Calculations on orthorhombic Na2GeO2 [P212121] (with the lattice vectors of Na2SnO2) with HSE06@PBE yield a calculated bandgap energy of 3.4 eV.